Computed values

formula  space group  functional  result
Mn2RuSe4  C2/m  r2SCAN  magnetic polarization J 0.69 T; electron spin polarisation at εF 91 %
Ba1 O8 P2 Sc1  P3̄m1, trigonal  r2SCAN  magnetic polarization J 0.065 T; electron spin polarisation at εF -98 %
Cl5 H1 Np1  C2/c, monoclinic  r2SCAN+rVV10  magnetic polarization J 0.19 T
ordered Mn₃Ge₀.₅Si₀.₅  P4/mmm, tetragonal  r2SCAN  magnetic polarization J 0.029 T; electron spin polarisation at εF -9 %
ordered CrTeBr₀.₅Cl₀.₅  Pmm2, orthorhombic  r2SCAN+rVV10  magnetic polarization J 0.47 T; electron spin polarisation at εF 67 %
MnTaTe4  P-3m1  r2SCAN+rVV10  magnetic polarization J 0.24 T; electron spin polarisation at εF 28 %
Fe1 Ni14 Rh1  Amm2, orthorhombic  r2SCAN  magnetic polarization J 0.94 T; electron spin polarisation at εF -72 %
O22 V9  P1, triclinic  r2SCAN+U  magnetic polarization J 0.032 T
Al2 Bi2 Y5  Cmce, orthorhombic  r2SCAN+rVV10  magnetic polarization J 0.042 T; electron spin polarisation at εF 37 %
Np1 Os2 Si2  I4/mmm, tetragonal  r2SCAN  magnetic polarization J 0.51 T; electron spin polarisation at εF 7 %
Al1 Fe6 Sn1  P4/mmm, tetragonal  r2SCAN  magnetic polarization J 1.71 T; electron spin polarisation at εF -33 %
Al1 B2 Co5 La2  P4/mbm, tetragonal  r2SCAN  magnetic polarization J 0.059 T; electron spin polarisation at εF 8 %
Ba1 F8 Na2 Np1  I4̄m2, tetragonal  r2SCAN+U  magnetic polarization J 0.19 T
Sc6ZnSb2  P-62m  r2SCAN  magnetic polarization J 0.35 T; electron spin polarisation at εF 47 %
Al1 Co3 Y2  P6₃/mmc, hexagonal  r2SCAN  magnetic polarization J 0.46 T; electron spin polarisation at εF -57 %
GdInTeO6  P312  r2SCAN  magnetic polarization J 0.67 T
Fe4 Mo1 Ni1  F4̄3m, cubic  r2SCAN  magnetic polarization J 1.26 T; electron spin polarisation at εF -34 %
MnRhGa  P63/mmc  r2SCAN  magnetic polarization J 1.06 T; electron spin polarisation at εF 3 %
Co4 Cu1 Ti5  P4/mmm, tetragonal  r2SCAN  magnetic polarization J 0.22 T; electron spin polarisation at εF 42 %
Co1 Ga2 Pt9  P4/mmm, tetragonal  r2SCAN  magnetic polarization J 0.24 T; electron spin polarisation at εF 9 %
In3 O8 Rb3 Rh1  R3̄m, rhombohedral  r2SCAN  magnetic polarization J 0.049 T
Al8 Fe4 Yb1  I4/mmm, tetragonal  r2SCAN  magnetic polarization J 0.46 T; electron spin polarisation at εF -46 %
Fe4 Mn1  I4/m, tetragonal  r2SCAN  magnetic polarization J 2.69 T; electron spin polarisation at εF -63 %
Cl8 In1 K1 Pu2  P2/m, monoclinic  r2SCAN+rVV10  magnetic polarization J 0.35 T